PdPtS2 (space group Pmmm) by r2SCAN → distance to the next valence band 0.00 eV
SrSnAs2O8 (space group P-3, No. 147) by r2SCAN → distance to the next valence band 0.00 eV
SnZrCa2N4 (space group P2/m, No. 10) by r2SCAN → distance to the next valence band 0.01 eV
K2GaSbBr6 (space group R3) by r2SCAN+rVV10 → distance to the next valence band 2.26 eV
C3H6N7NaO2 (space group C2/c, No. 15) by r2SCAN+rVV10 → distance to the next valence band 0.11 eV
GaSO4F (space group P-1, No. 2) by r2SCAN → distance to the next valence band 0.12 eV
C10H16Cl2Si2 (space group P2_1/c, No. 14) by r2SCAN+rVV10 → distance to the next valence band 0.01 eV
BeNa2GeS4 (space group I-4, No. 82) by r2SCAN → distance to the next valence band 0.48 eV
LiSnCl3 (space group R3c) by r2SCAN+rVV10 → distance to the next valence band 0.00 eV
Cu2ErPrO2S2 (space group P4mm, No. 99) by r2SCAN → distance to the next valence band 0.00 eV
BeHg3Se4 (space group I-42m, No. 121) by r2SCAN+rVV10 → distance to the next valence band 0.00 eV
ThCu2Ba2Te5 (space group C2/m, No. 12) by r2SCAN+rVV10 → distance to the next valence band 0.00 eV
BaK2GeSe4 (space group I-42m, No. 121) by r2SCAN+rVV10 → distance to the next valence band 0.17 eV
TiAg2K2S4 (space group C222, No. 21) by r2SCAN+rVV10 → distance to the next valence band 0.37 eV
C18H32N4O4 (space group P-1) by r2SCAN+rVV10 → distance to the next valence band 0.00 eV
Cu6La4CaS10 (space group P-1, No. 2) by r2SCAN → distance to the next valence band 0.02 eV
Cd3Na2Cl8 (space group C2/m, No. 12) by r2SCAN+rVV10 → distance to the next valence band 0.00 eV
C16H16O3 (space group P-1, No. 2) by r2SCAN+rVV10 → distance to the next valence band 0.00 eV
Cs3PmSb2O6 (space group P-3m1) by r2SCAN → distance to the next valence band 0.68 eV
tachyhydrite (CaMg2Cl6·12H2O) by r2SCAN+rVV10 → distance to the next valence band 0.00 eV
V2PaKO8 (space group P-3m1, No. 164) by r2SCAN → distance to the next valence band 0.00 eV
Ba9Ta2N12 (space group P-1, No. 2) by r2SCAN → distance to the next valence band 0.00 eV
PtNiLi4O6 (space group C2, No. 5) by r2SCAN+U → distance to the next valence band 0.36 eV
TaBa3NaS6 (space group R-3c, No. 167) by r2SCAN+rVV10 → distance to the next valence band 0.00 eV